{"compound": "K₂CrI₄", "space_group": "I4/mmm", "method": "r²SCAN", "mass density [g/cm³]": 3.47, "decomposition energy ΔE_d (compound minus competing phases) [meV/atom]": 41, "cohesive energy (E_coh) [eV/atom]": 2.66}
{"compound": "Fr3Sb2Cl9", "space_group": "P-6m2", "method": "r²SCAN+rVV10", "mass density [g/cm³]": 4.13}
{"compound": "W2ReRh", "space_group": "Pmm2", "system": "no spin", "method": "r²SCAN", "mass density [g/cm³]": 18.12, "cohesive energy (E_coh) [eV/atom]": 7.15, "density of states at the Fermi level [per eV per atom]": 0.77}
{"compound": "Rb2PdC4", "space_group": "P-3m1", "method": "r²SCAN+rVV10", "mass density [g/cm³]": 2.87, "decomposition energy ΔE_d (compound minus competing phases) [meV/atom]": 263, "cohesive energy (E_coh) [eV/atom]": 5.05}
{"compound": "Ca4Al2(CO3)(OH)12·5H2O", "space_group": "P1", "method": "r²SCAN+rVV10", "mass density [g/cm³]": 2.28, "decomposition energy ΔE_d (compound minus competing phases) [meV/atom]": -6, "cohesive energy (E_coh) [eV/atom]": 4.47, "observed": "density = 2.17 g/cm³ (monocarboaluminate)"}
{"compound": "RbUO₃", "space_group": "Pm3̄m", "method": "r²SCAN+U", "mass density [g/cm³]": 7.57, "decomposition energy ΔE_d (compound minus competing phases) [meV/atom]": -60}
{"compound": "Rb₃LuCl₆", "space_group": "R3̄c", "method": "GGA-PBE", "mass density [g/cm³]": 2.95, "decomposition energy ΔE_d (compound minus competing phases) [meV/atom]": -23, "cohesive energy (E_coh) [eV/atom]": 3.68}
{"compound": "HfZr5Ir3", "space_group": "Fmmm", "method": "r²SCAN", "mass density [g/cm³]": 11.02, "decomposition energy ΔE_d (compound minus competing phases) [meV/atom]": 45, "cohesive energy (E_coh) [eV/atom]": 6.98, "density of states at the Fermi level [per eV per atom]": 0.92}